According to r2SCAN meta-GGA, barium zincate (BaZnO2) (space group R-3m, no. 166) has an electron density of states mass of 0.59 m_e, an effective density of conduction states at 300 K of 1.2e+19 per cm³, a distance to the next conduction band of 4.09 eV, a hole mass of 1.8 m_e, a hole density of states mass of 4.8 m_e and an effective density of valence states at 300 K of 2.6e+20 per cm³.